Calculated properties

monoclinic HfO2 (space group P21/c), Ru incorporated on the Hf sublattice, total magnetization (μB): 2 for q = 0, 1 for q = -1 | DFT-HSE06 (remark: the host also self-traps holes; such energies were too low in their lab check) | vertical emission energy for radiative hole capture at charge state -1: 1.92 eV | vertical excitation energy from the VBM to the defect level, initial charge state 0: 3.62 eV